DFT results

crystal; space group; theory; result
C6H16BrN; P21; r2SCAN+rVV10; "unsigned quadrupole coupling constant (QCC) of Br 35.4 MHz; highest Br NQR frequency 18.2 MHz"
ordered LiInTe1.5Se0.5; C2; r2SCAN+rVV10; "elastic constant C44 16.1 GPa; elastic constant C55 11.4 GPa; elastic constant C66 17.9 GPa; elastic constant C15 -5.5 GPa; elastic constant C25 1.8 GPa; elastic constant C35 6.3 GPa"
SrGe3Se4; Pm; r2SCAN+rVV10; m_e* 0.35 m_e
K3Ag2MnCl8 (potassium silver manganese chloride); P-3m1; r2SCAN+U+rVV10; "magnetic moment on the silver atom -0.09 μB; magnetic moment on the manganese atom 4.11 μB"
PaCs2Br5F; I4mm; r2SCAN+rVV10; "shortest Pa–F distance 2.08 Å; shortest Pa–Br distance 2.79 Å; shortest Cs–Br distance 3.83 Å"
Cu4Au3Ga intermetallic; Immm; r²SCAN; "electric field gradient V_zz at Ga 2.19 ×10²¹ V/m²; Ga-site field-gradient asymmetry parameter 0.43; unsigned quadrupole coupling constant (QCC) of Ga 9.07 MHz; highest Ga NQR frequency 4.68 MHz"
Ce3Rh4Si4 (cerium rhodium silicide); Immm; r²SCAN; "5d-projected local density of states at the Fermi level per eV per cerium atom 0.51; 4f-projected local density of states at the Fermi level per eV per cerium atom 2.20; 4d-projected local density of states at the Fermi level per eV per rhodium atom 0.31; 3p-projected local density of states at the Fermi level per eV per silicon atom 0.33"
Sc3TiC2S2; P3m1; r²SCAN; centroid of the occupied S 3p PDOS (E_F = 0) -4.45 eV